DFT results

gaseous FeI2, name: iron diiodide; B2GP-PLYP-D3(BJ)//ωB97X-D3(BJ) (remark: not checked against measurements; a ground state's spin is unsure); adiabatic ionization energy: 9.16 eV
(3 NH$_2$ + NH$_3$)/AlN(0001) with one adsorbate atop every surface Al, band of the Al-N stretch of NH3 bonded to Al (mixed with the motion of the slab's own bonds; wag of NH2 bonded to Al; 4 modes per cell), 1.0 nm² supercell; r2SCAN+rVV10 (remark: the slab has an unscreened polarization field); harmonic wavenumber of the band's lowest mode: 578 cm-1; harmonic wavenumber of the band's highest mode: 585 cm-1
RuAl (Pm-3m), free-standing 1.05 nm thick (110) film, 5-atomic-layer slab, ordered Cl adsorption on the top side at a coverage of 7.9 × 10¹⁴ atoms/cm²; RPBE on rescaled r2SCAN geometries (remark: functionals differ widely on its moments); largest atomic magnetic moment: 0.00 μB
clean Ru(0001), reaction CF3COOH → O2CCF3* + H*, 1.01 nm² surface unit cell; r2SCAN+rVV10 (remark: this method missed its lab check on barriers); activation barrier (from the adsorbed state): 0.66 eV; transition-state energy (relative to the separated reactants): -0.74 eV